Calculated properties

VMoO₅ [Cm] by r2SCAN+U+rVV10 (remark: without LO-TO splitting) -> highest zone-center phonon frequency 973 cm-1
NaLi₃GeO₄ [I4₁/a] by DFT-r2SCAN (remark: without LO-TO splitting) -> highest zone-center phonon frequency 807 cm-1
ZnGa₂Te₂Se₂ [C2] by r2SCAN+rVV10 (remark: without LO-TO splitting) -> highest zone-center phonon frequency 238 cm-1
BaZnV₂O₇ [P2₁/c] by DFT-r2SCAN (remark: without LO-TO splitting) -> highest zone-center phonon frequency 983 cm-1
MgTaNbO6 [P21212] by DFT-r2SCAN (remark: without LO-TO splitting) -> highest zone-center phonon frequency 910 cm-1
Ba4P2S [Fd-3m] by r2SCAN+rVV10 (remark: without LO-TO splitting) -> highest zone-center phonon frequency 245 cm-1
AgRhS₂ [R3̄m] by DFT-r2SCAN (remark: without LO-TO splitting) -> highest zone-center phonon frequency 399 cm-1
Ba₂RuF₈ [C2/m] by DFT-r2SCAN (remark: without LO-TO splitting) -> highest zone-center phonon frequency 628 cm-1
YInS₂ [R3m] by r2SCAN+rVV10 (remark: without LO-TO splitting) -> highest zone-center phonon frequency 273 cm-1
C₆H₄CuN₆O₄ [C2/m] by r2SCAN+rVV10 (remark: has imaginary modes; without LO-TO splitting) -> highest zone-center phonon frequency 3276 cm-1
CaIr₂O₆ [P3̄1m] by DFT-r2SCAN (remark: without LO-TO splitting) -> highest zone-center phonon frequency 683 cm-1
LaO(NO3) [Pcca] by r2SCAN+rVV10 (remark: without LO-TO splitting) -> highest zone-center phonon frequency 1590 cm-1
NaYGeO₄ [Pnma] by DFT-r2SCAN (remark: without LO-TO splitting) -> highest zone-center phonon frequency 839 cm-1
Li₂Nb₄O₁₁ [C2/m] by r2SCAN+rVV10 (remark: has imaginary modes; without LO-TO splitting) -> highest zone-center phonon frequency 962 cm-1
Na3VOS3 [Pnma] by DFT-r2SCAN (remark: without LO-TO splitting) -> highest zone-center phonon frequency 893 cm-1
Ba₆BiP₃ [P2₁/m] by r2SCAN+rVV10 (remark: without LO-TO splitting) -> highest zone-center phonon frequency 242 cm-1
Ge₂VO₆ [C2/c] by r2SCAN+U (remark: without LO-TO splitting) -> highest zone-center phonon frequency 983 cm-1
NbSbO₄ [Pnna] by DFT-r2SCAN (remark: has imaginary modes; without LO-TO splitting) -> highest zone-center phonon frequency 917 cm-1
Sr3ZnON2 [P4/mmm] by DFT-r2SCAN (remark: without LO-TO splitting) -> highest zone-center phonon frequency 680 cm-1
CoCrS₂ [P4̄m2] by r2SCAN+rVV10 (remark: without LO-TO splitting) -> highest zone-center phonon frequency 379 cm-1
NiTeF2 [R-3m] by r2SCAN+U+rVV10 (remark: has imaginary modes; without LO-TO splitting) -> highest zone-center phonon frequency 409 cm-1
NdNi₂Ge₂ [I4/mmm] by DFT-r2SCAN (remark: without LO-TO splitting) -> highest zone-center phonon frequency 247 cm-1
Pb₃(IO₃)₂Cl₄ [C2/c] by DFT-r2SCAN (remark: without LO-TO splitting) -> highest zone-center phonon frequency 778 cm-1
LaScS₃ [Pnma] by DFT-r2SCAN (remark: without LO-TO splitting) -> highest zone-center phonon frequency 394 cm-1